First-principles data

[HSE06@PBE] NaLiBa2Sb2 (space group P-62m), on the lattice of NaLiBa2Bi2: theoretical bandgap = 1.45 eV
[revPBE+D3(BJ)] CdZnGeO4 (space group Imma), ε_biax = +1.5% in the (010) plane, all other strains zero: theoretical bandgap = 0.80 eV